DFT results

According to DFT (PBEsol), the copper zinc gallium selenide CuZnGaSe3 [Cm] has a formation energy per atom of -0.5 eV/atom.
According to BLYP, TaZr2 intermetallic [Cmmm] (remark: doubtful: it includes the strain energy of another functional's geometry) has a formation energy per atom of 0.2 eV/atom.
According to BLYP, Mo6IrCu intermetallic [Pm-3] (remark: doubtful: it includes the strain energy of another functional's geometry) has a formation energy per atom of 0.1 eV/atom.
According to DFT-LDA, RbCsTl2BrCl3 [Pm] (remark: doubtful: it includes the strain energy of another functional's geometry) has a formation energy per atom of -1.5 eV/atom.
According to r2SCAN meta-GGA, Zn3SnTe4 [I-42m] has a formation energy per atom of -0.3 eV/atom.
According to r2SCAN meta-GGA, K2H6SiO6 [R-3] has a formation energy per atom of -1.6 eV/atom.
According to DFT (PBEsol), the tin germanide SnGe13 [I-4m2] has a formation energy per atom of 0.0 eV/atom.
At the r2SCAN+rVV10 level, Ir2NiCoAl4 [Cmmm] shows a formation energy per atom of -0.8 eV/atom.